Computed values

formula & space group & theory & ΔHf [eV atom⁻¹] \\
\hline
GaSbO4 & P21/c & DFT-r2SCAN & -1.79 \\
TiCa2SiO6 & P2_1/c, no. 14 & DFT-r2SCAN & -3.29 \\
BeMgTe2 & I-42d, no. 122 & DFT-r2SCAN & -0.72 \\
ZnNa2Se2 & Ibam, no. 72 & r2SCAN+rVV10 & -1.10 \\
Be3CdTe4 & Pmn2_1, no. 31 & r2SCAN+rVV10 & -0.45 \\
In36Au17Pd & P4/mmm, no. 123 & DFT-r2SCAN & -0.32 \\
BaMgAl & P4/nmm & DFT-r2SCAN & -0.17 \\
CuMgAs & P4/nmm, no. 129 & DFT-r2SCAN & -0.43 \\
Tb7As3Se6 & P-31m, no. 162 & r2SCAN+rVV10 & -2.05 \\
GaAuZr2 & Amm2, no. 38 & DFT-r2SCAN & -0.59 \\
ReLu2Si3 & P6_3/mmc, no. 194 & DFT-r2SCAN & -0.59 \\
SnGa16Cd15O16N16 & P1, no. 1 & DFT-HSE06 & -0.78 \\
Ru3IrSi4 & Im-3m & DFT-r2SCAN & -0.54 \\
Y6MoO12 & R-3 & DFT-HSE06 & -3.38 \\
Nb2BaO4 & Pbcm, no. 57 & DFT-r2SCAN & -2.85 \\
PdZn15Te15 & Pmn2_1, no. 31 & r2SCANh & -0.58 \\